{"formula": "LaPtGa", "sg": "Pnma", "case": "at the r2SCAN equilibrium geometry, lattice constants ordered b < a < c", "xc": "HSE06 + Boltzmann transport with a constant relaxation time", "remark": "the same calculation in r2SCAN missed its lab check on Hall coefficients for a constant mean free path; the mean Hall coefficient's sign depends on the scattering that is assumed", "normal Hall coefficient at 295 K (low field along a, negative for n-type conduction) [×10⁻¹⁰ m³/C]": 4.41, "normal Hall coefficient at 295 K (low field along b, negative for n-type conduction) [×10⁻¹⁰ m³/C]": -3.86, "ordinary Hall coefficient R_0 in the low-field limit (T = 295 K, H ∥ c, negative for electrons) [×10⁻¹⁰ m³/C]": 3.33, "295 K ordinary Hall coeff. (low field, avg. over directions, − for electrons, + for holes) [×10⁻¹⁰ m³/C]": 1.29}